First-principles data

HSE06 run on CoIrHf3Si4 [Cm] finished: formation energy = -0.8 eV/atom
OFR2 run on V3Cr3Ge2 [#155] (remark: doubtful: it includes the strain energy of another functional's geometry) finished: formation energy = -0.3 eV/atom
PBEsol run on Ag4Zn2Sn2SOTe6 [#8] finished: formation energy = -0.2 eV/atom
PBEsol run on In2CoAu3Sn3 [#156] (remark: not the ground state) finished: formation energy = 0.0 eV/atom
PET-OMAD-S (machine-learned potential) run on BaSrHgSn [#216] finished: formation energy = -0.7 eV/atom
SevenNet-l3i5 (machine-learned potential) run on Pd3Cd7 [Im-3m] finished: formation energy = -0.2 eV/atom
PET-OMat-S (machine-learned potential) run on KCuH3 [#139] finished: formation energy = 0.0 eV/atom
PBE run on Pr2CrGa2 [#12] finished: formation energy = -0.3 eV/atom
SCAN+rVV10 run on SrAg6Sn2 [#123] finished: formation energy = -0.2 eV/atom
PBEsol run on BaAuP [#119] finished: formation energy = -0.9 eV/atom
r²SCAN run on CrPt4Cu3 [#139] (remark: doubtful: it includes the strain energy of another functional's geometry) finished: formation energy = -0.2 eV/atom
HSE06 run on Ca4ZnCu5In2 [#38] (remark: doubtful: it includes the strain energy of another functional's geometry) finished: formation energy = -0.2 eV/atom
PBEsol run on CdGeCl6 [#148] finished: formation energy = -0.9 eV/atom
PBEsol run on Sc2MnIr3 [#164] finished: formation energy = -0.7 eV/atom
SOGGA run on Pb6CdS7 [#139] (remark: doubtful: it includes the strain energy of another functional's geometry) finished: formation energy = -0.5 eV/atom
vdW-DF2 run on ordered WSe0.25Te1.75 [#156] finished: formation energy = 0.1 eV/atom
rev-vdW-DF2 run on CrMoP2 [P-6m2], P-6m2 order with 19% unlike pairs (remark: doubtful: it includes the strain energy of another functional's geometry) finished: formation energy = -0.6 eV/atom
PBEsol run on BaCa2Zn2CdSn [R3m] finished: formation energy = -0.3 eV/atom
r2SCAN+D3(BJ) run on VPt2S4Te2 [#12] finished: formation energy = -0.5 eV/atom
PBEsol run on Zn3CdIr4Rh4Al4 [P-43m] finished: formation energy = -0.6 eV/atom
BEEF-vdW run on Zr2NbCo2 [#71] finished: formation energy = -0.2 eV/atom
SOGGA run on AuSbAs [#198] finished: formation energy = -0.1 eV/atom
r2SCAN+D3(BJ)-ATM run on VSiC2 [#156] (remark: doubtful: it includes the strain energy of another functional's geometry) finished: formation energy = -0.1 eV/atom
r²SCAN run on LaLuRu2O6 [#146] finished: formation energy = -2.3 eV/atom
r2SCAN-L run on Ruddlesden–Popper Sr3Ti2O7 [I4/mmm] (remark: doubtful: it includes the strain energy of another functional's geometry) finished: formation energy = -3.3 eV/atom
HSE06 run on Ba2IrZnO6 [#225] (remark: doubtful: it includes the strain energy of another functional's geometry) finished: formation energy = -1.8 eV/atom
PBEsol run on Cd3MnTe4 [R3m], spins ferromagnetic finished: formation energy = -0.3 eV/atom
PET-OMat-S (machine-learned potential) run on CaMg2S3 [#12] finished: formation energy = -1.6 eV/atom
r2SCAN+rVV10 run on ZrNbTi2Si4 [#47] (remark: doubtful: it includes the strain energy of another functional's geometry) finished: formation energy = -0.5 eV/atom
MACE-MPA-0 (machine-learned potential) run on CuSb2PtO6 [#146] finished: formation energy = -1.0 eV/atom
r²SCAN run on Cu2Ge2PBi3 [#5] finished: formation energy = 0.2 eV/atom
HSE06 run on Ti4SnSiN2 [#187] finished: formation energy = -1.2 eV/atom